non-crystalline Ga-Zn oxide of metal composition Ga:Zn = 1:1, Zn atom (bonded to 5 O; 3.91 Å from the defect) at an O vacancy holding one H (charge -1; as H on metal; the missing O was bonded to 2 Ga and 2 Zn; nearest metals Ga at 1.7 Å, Zn at 2.1 Å, Ga at 2.3 Å, Zn at 2.4 Å and Zn at 2.8 Å)
functional: r2SCAN
remark: not checked against measurements; a learned potential made the glass; it may ionize in a larger cell; metals trap two of the electrons; without the cell's charged background, about 0.2 eV higher per unit of positive charge; with the core hole its sign may differ
initial-state zinc 1s core-electron binding energy minus its mean value in the film without defects: 0.16 eV
defect-induced initial-state shift in the Zn 1s binding energy of the same atom: 0.03 eV

ZnTe (F-43m) with As on 6.25% of the Te sites (1.1×10²¹ cm⁻³), periodic array of neutral dopants, at the undoped r2SCAN+rVV10 lattice, no spin-orbit coupling
functional: r2SCAN
remark: not checked against measurements
E_VBM − EF: 0.231 eV
EC − EF: 1.996 eV

ZrCl₄ adsorbed on fluorinated bixbyite Y₂O₃(111) with 9.3 F per nm², adsorbed without dissociation, 0.52/nm²
functional: r2SCAN+rVV10
remark: one of several forms of this termination
min. d(Cl–Y), adsorbate Cl to surface Y: 2.82 Å
min. d(Zr–O), adsorbate Zr to surface O: 1.92 Å
largest-magnitude change in Zr-Cl bond length on adsorption (signed): 0.216 Å

gas-phase dissociative electron attachment e⁻ + GeH2(NMe2)2 → GeH2(NMe2)⁻ + NMe2
functional: CCSD(T)//ωB97X-D3(BJ)
remark: not checked against measurements
thermodynamic threshold (T = 0 K): 1.56 eV

bare (111) face of Cu₂O, S atom (in CH3O3S; bonded to 3 O and C; accepting an H bond from O) of reacted MeSO3H (split into CH3O3S (on Cu) and H (on O)), adsorbed at a surface density of 0.81 × 10¹⁴ per cm²
functional: HSE06 ΔSCF on r2SCAN+rVV10 geometries
remark: not checked against measurements; another termination may be more stable; the surface is metastable, as it has a lower form; includes a rearrangement of the slab; other products may be lower; less sure, as electrons probably drifted into a level that the hole pulls down
S 2p3/2 core-electron binding energy shift (ΔCEBE) from S attached to 3 O and one C in gaseous MsOH: -1.66 eV

single Ni atom adsorbed on the Ru(0001) surface at a biaxial tensile strain of 1.5%
functional: r2SCAN+rVV10
shortest distance to an Ru atom at the most stable adsorption site: 2.36 Å
vertical distance above the outermost atom of the clean surface, at the minimum-energy site: 1.66 Å
Bader charge at the lowest-energy site: 0.01 e
absolute value of the Hirshfeld-projected spin moment on the adatom, most stable site: 0.57 μ_B
E_hcp − E_fcc: -0.207 eV

*CHCHCH + *O → *CHCHC + *OH on Rh(100)
functional: RPBE//rev-vdW-DF2
remark: not checked against measurements
energy change of the surface reaction, each species adsorbed on its own: 0.15 eV

non-crystalline Al₂O₃ carrying 7.2 OH per nm² of surface, Mo atom (bonded to 5 Cl, and to O of the surface) of intact adsorbed MoCl5, adsorbed at a surface density of 0.90 × 10¹⁴ per cm²
functional: r2SCAN ΔSCF on r2SCAN+rVV10 geometries
remark: its lab check passed, but had no case like this; one small patch, and a learned potential made the glass; the surface is metastable, as it has a lower form; its calibration, in a metal, may not carry over; less sure, as electrons probably drifted into a level that the hole pulls down; about the mean of a spin-split line; less sure for a transition metal in a compound
Mo 3d5/2 binding energy (referenced to the vacuum level of the adsorbate-free surface, calibrated to one measured line): 237.19 eV

cubic diamond (C), O_C center, total magnetic moment 0 μB for q = +2 and 1 μB for q = +1
functional: r2SCAN
remark: the carrier changes its orbital on the way; one charge would lose its carrier to a band; such barriers missed their lab check, and real ones can be far lower
classical hole capture barrier at charge +1 from the configuration coordinate diagram: 0.19 eV
Marcus barrier for valence-band hole capture by the +1 charge state: 0.16 eV

Si₃H₈ adsorbed on the N(CH₃)₂-precovered, Si-terminated C54-TiSi₂(111) surface (3.7 N(CH₃)₂/nm²), surface cell area 1.36 nm²
functional: RPBE//rev-vdW-DF2
remark: the same calculation in rev-vdW-DF2 missed its lab check on clean surfaces; an adsorbed state may be short-lived; it may split as it lands
E_ads (negative if bound): 0.25 eV

α-cristobalite SiO₂(101) surface with 4.9 single silanol groups per nm², band of the Ru-O stretch of OH bonded to Ru (mixed with the Ru-O stretch of O bonded to Ru and Si; one mode per cell) at the reacting site after the step O-Ru(C5H5)* + H2O + H2O → O-Ru(OH)* + CpH + H2O (earlier: RuCp2 binds at O-H and loses Cp as CpH), cell area 1.6 nm²
functional: rev-vdW-DF2
remark: not checked against measurements; the product may have lower forms; less sure, as it couples to atoms that were held
out-of-plane IR intensity per cell: 4.9 km/mol

bare TiN(100), surface Ti atom (bonded to 5 N, and to 2 C of the adsorbate; 0.3 Å above the adsorbate-free surface's top heavy atom) beside intact adsorbed RuCpEt(CO)2, coverage 0.86 per nm²
functional: r2SCAN on r2SCAN+rVV10 geometries
Q_Bader of Ti (ground state): 1.82 e
Bader charge of Ti with the core hole (hole charge included): 1.46 e

the reaction SiH3Cl* → SiH3* + Cl* on Ru/Si-terminated CsCl-type RuSi(110) precovered with 13.4 O per nm², 0.97 nm² cell
functional: harmonic transition-state theory on RPBE//rev-vdW-DF2
remark: the layer has a lower arrangement that the search missed; the barrier may be too high, as the path starts above the reactants' lowest state; the surface itself rearranges; counts from the reactant's rearranged layer; the top may be too high, as its layer is in a higher form than the reactant's; may include a further rebuilding of the surface
log10 γ (reaction probability per gas-phase collision with the surface, no blocking by the layer, 300 °C): -32.6

amorphous Si3N4 with 4.3 F and 4.3 NH per nm², O atom (in O2; bonded to O, and to Si of the surface) of reacted O2 (split into O (on N) and O (on Si)), coverage 0.86 per nm²
functional: HSE06 ΔSCF on r2SCAN+rVV10 geometries
remark: its lab check passed, but had no case like this; one small patch, and a learned potential made the glass; the surface is metastable, as it has a lower form; other products may be lower; less sure, as electrons probably drifted into a level that the hole pulls down
O 1s binding energy (referenced to the vacuum level of the adsorbate-free surface, calibrated to one measured line): 536.32 eV

hydroxyl-covered monoclinic HfO₂(1̄11) with OH densities of 2.3 nm⁻² (terminal) and 2.3 nm⁻² (bridging), Si atom (in CH3Cl2Si; bonded to C and 2 Cl, and to O of the surface) of reacted SiMeCl3 (split into CH3Cl2Si (on Hf and O) and Cl (on Hf)), adsorbed at a surface density of 0.76 × 10¹⁴ per cm²
functional: HSE06 ΔSCF on r2SCAN+rVV10 geometries
remark: not checked against measurements; other products may be lower
core-level Si 2p3/2 binding-energy shift (relative to Si bonded to C and 3 Cl in gaseous SiMeCl3): -1.62 eV

AlAs (F-43m) with Te on 6.25% of the As sites (1.4×10²¹ cm⁻³), periodic array of neutral dopants, at the undoped r2SCAN lattice
functional: r2SCAN
remark: the same calculation in HSE06 missed its lab check
change in the electron optical mass on including SOC (rigid bands of the undoped host filled with as many electrons): 0.0 %

α-BeO, V_O–Hᵢ complex, charge -3, C1 symmetry, local vibrational mode: the highest of 3, mainly a stretch of Be-H
functional: PBEsol at r2SCAN's lattice
remark: rough, as the stretch pulls hard on its neighbours
harmonic vibrational frequency (104-site supercell, single k-point): 2003 cm-1

6-cation-layer unsupported (101) slab of anatase TiO₂ (space group I41/amd), 2x1 cell, bare film, In-doped at 2 Ti sites with 1 O vacancy, cell area 39 Å², dopants in the 2nd cation layer
functional: one-shot HSE06 on r2SCAN+rVV10 orbitals and geometries
remark: not checked against measurements
solution energy (taking up bixbyite In2O3 and giving off rutile TiO2): 1.313 eV per In

monoclinic ZrO2 (P21/c), Pt on Zr's site, net spin 1 μB at charge +1 and 0 μB at charge 0
functional: HSE06
mass-weighted atomic displacement between the relaxed +1 and 0 charge states: 2.13 amu^½ Å
max. atomic displacement, +1/0: 0.15 Å

WSi₂(001)/Pca2_1-ZrO₂(001)/WSi₂(001) junction in short circuit with Si termination of both electrodes, 8 cation planes thick, tetragonal WSi2 strained to fit the film, abrupt single-domain model, polarization counted from cubic fluorite, polarized from bottom to top, with one O moved from the film's outermost layer into the electrode at the bottom interface, one per 53 Å², neutral cell, planes counted from the interface that the polarization points away from
functional: r2SCAN+rVV10
remark: not checked against measurements
energy shift of the bands in cation layer 1 upon defect formation (EF set to zero): -0.13 eV
energy shift of the bands in cation layer 2 upon defect formation (EF set to zero): -0.15 eV
energy shift of the bands in cation layer 3 upon defect formation (EF set to zero): -0.12 eV
energy shift of the bands in cation layer 4 upon defect formation (EF set to zero): -0.10 eV
energy shift of the bands in cation layer 5 upon defect formation (EF set to zero): -0.07 eV
energy shift of the bands in cation layer 6 upon defect formation (EF set to zero): -0.05 eV

aqueous conversion of [Ti(OH)₄(H₂O)₂] and C₆H₁₅NO₃ into [Ti(C₆H₁₃NO₃)(OH)₂] with elimination of 4 H₂O, ligand, in any protonation state: triethanolamine
functional: PBE0-D3(BJ)/SMD//B3LYP-D4 with no outer waters
remark: not checked against measurements, and ωB97M-V/SMD's mean absolute error on binding constants is 9.3 log units
logarithm of the equilibrium constant (log_10 K) at 25 °C: 15.2

reaction Mo((CH3)3CN)2(N(CH3)2)2* → Mo(CH3C(CH2)(CH3)N)((CH3)3CN)(N(CH3)2)2* + H* on Mo/Si-terminated tetragonal MoSi2(110)
functional: RPBE//rev-vdW-DF2
remark: this method puts whole depositions too far uphill
energy change of the surface reaction, each species adsorbed on its own: 0.33 eV

tetramethylethylenediamine (tmeda*) → CH₃N(CH₂)CH₂CH₂N(CH₃)CH₃* + H* on Co/Si-terminated CoSi₂(110), tmeda: tetramethylethylenediamine
functional: rev-vdW-DF2
remark: not checked against measurements
energy change of the surface reaction, each species adsorbed on its own: -0.02 eV

hydroxylated bixbyite In₂O₃(111) with 3.4 bridging OH/nm², reaction (O)2InMe* + H2O → (O)2In(OH)* + CH4 (co-reactant's ligand exchange; following O-H* + InMe3 → O-InMe2* + CH4 and then O-H* + O-InMe2* → (O)2InMe* + CH4; the grafted In is bonded to three O of the surface), 1.78 nm² surface cell
functional: transition-state theory on ωB97M-V//r2SCAN+rVV10
remark: r2SCAN+rVV10 missed its lab check on barriers; the barrier may be largely the molecule's release from another site
log10 of the reaction rate per free site in s⁻¹ from the gas at 1 Torr and 100 °C: -12.5
log10 of the reaction rate per free site in s⁻¹ from the gas at 1 Torr and 200 °C: -9.4
log10 of the reaction rate per free site in s⁻¹ from the gas at 1 Torr and 300 °C: -7.3
log10 of the reaction rate per free site in s⁻¹ from the gas at 1 Torr and 400 °C: -5.9
log10 of the rate coefficient in s⁻¹ for crossing the barrier out of the adsorbed state at 100 °C: -12.3
log10 of the rate coefficient in s⁻¹ for crossing the barrier out of the adsorbed state at 200 °C: -6.8

short-circuited Ag(001)/PbZr₀.₅Ti₀.₅O₃(001)/Ag(001) capacitor with a tetragonal P4mm film, 16 cation planes thick, ending in (Zr,Ti)O2 below and PbO above, ordered alloy, fcc Ag strained to fit the film, single domain, polarized away from the top interface
functional: r2SCAN+rVV10
remark: not checked against measurements; an interface reacted
out-of-plane internal field E_int in the film (positive if parallel to the polarization): -3.8 MV/cm

non-crystalline In-Zn oxide of metal composition In:Zn = 5:1, O atom (bonded to 4 In; 3.90 Å from the defect) at an O vacancy (charge 0; the missing O was bonded to 3 In; nearest metals In at 1.7 Å, In at 1.8 Å, In at 2.1 Å, In at 3.5 Å and In at 3.8 Å)
functional: HSE06 on r2SCAN geometries
remark: such values missed their lab check; a learned potential made the glass; it may ionize in a larger cell; the sign means little, as η is near 1
¹⁷O quadrupolar coupling constant C_Q: -2.32 MHz

hexagonal SiC (#186), carbon recoil atom, 4H structure, 0 K, supercell of 192 atoms, struck atom 4-fold coordinated by Si on one of the symmetry-distinct sites, initial kinetic energy 32.6 eV, directed ≈3° from [101̄0] and 59° from the line to a bonded atom, aimed 0.7 Å wide of the Si atom 3.5 Å down the path, one simulation
functional: RPBE on r2SCAN geometries
remark: not checked against measurements
trajectory's peak potential energy above that of the defect-free crystal: 25.05 eV

amorphous phase of In-Ga-Zn-O with 4:1:1 cation stoichiometry, O atom (neighbours In at 2.09 Å (which has 4 O), In at 2.14 Å (5 O), In at 2.19 Å (5 O), In at 2.29 Å (6 O); 2.28 Å from the defect) at an O vacancy (charge +2; the missing O was bonded to 4 In; nearest metals In at 2.2 Å, In at 2.4 Å, In at 2.5 Å, In at 2.7 Å and In at 3.6 Å)
functional: r2SCAN with a full core hole
remark: such values missed their lab check; a learned potential made the glass
defect-induced shift of the same atom's O K-edge onset: -0.01 eV
E_centroid(with defect) − E_centroid(without defect) for the same atom's O K-edge absorption: -0.04 eV

clean (001) surface of monoclinic WO₃, ordered monolayer of the phosphonic acid C11H26NO3P (R-PO(OH)2 → RPO3H* + H*, R = 11-aminoundecyl, H* on a surface anion)
functional: optB88-vdW on rev-vdW-DF2 geometries
remark: this kind of calculation missed its lab check; at one density or more, protons moved, so the layer isn't quite the equation's product
preferred areal density based on per-molecule energy (1.84 versus 3.69): 3.69 molecules/nm²

hydroxylated wurtzite ZnO(101̄0) slab with surface densities of 3.0 terminal OH, 3.0 bridging OH and 3.0 H₂O per nm², Si atom (in Cl5Si2; bonded to 2 Cl and Si, and to O of the surface) of the adsorbed product of the step O-H* + Si2Cl6 → O-Si(SiCl3)Cl2* + HCl (SiCl3 = trichlorosilyl), adsorbed at a surface density of 0.75 × 10¹⁴ per cm²
functional: r2SCAN ΔSCF on r2SCAN+rVV10 geometries
remark: not checked against measurements; the product may have lower forms
Si 2p3/2 BE shift (reference: Si attached to Si and 3 Cl in Si₂Cl₆ vapor): -2.15 eV
initial-state Si 2p3/2 CLS vs. Si with 3 Cl and one Si as nearest neighbors in Si₂Cl₆ vapor: -1.34 eV
relaxation contribution to the Si 2p3/2 chemical shift, referenced to silicon bonded to 3 Cl and one Si in the free Si₂Cl₆ molecule: -0.81 eV

non-crystalline In-Ga oxide of metal composition In:Ga = 1:5, Ga atom (bonded to 4 O; 2.91 Å from the defect) at interstitial H (charge -1; as a hydroxyl; nearest metals Ga at 2.4 Å, In at 2.6 Å, Ga at 2.6 Å, Ga at 2.9 Å and In at 3.2 Å)
functional: r2SCAN
remark: such values missed their lab check; a learned potential made the glass; metals trap two of the electrons, and in HSE06 such forms are almost never as stable as charge +1; includes a lasting rearrangement of the glass
⁷¹Ga quadrupolar coupling constant C_Q: 12.0 MHz
EFG asymmetry parameter η: 0.42

non-crystalline In-Ga oxide of metal composition In:Ga = 2:1, O atom (bonded to 1 In and 2 Ga; to 2 In and 2 Ga without the defect; 2.75 Å from the defect) at interstitial H (charge +1; as a hydroxyl; nearest metals In at 2.4 Å, In at 2.4 Å, In at 3.0 Å, Ga at 3.1 Å and Ga at 3.1 Å)
functional: HSE06 on r2SCAN geometries
remark: such values missed their lab check; a learned potential made the glass
¹⁷O quadrupolar coupling constant C_Q: 4.93 MHz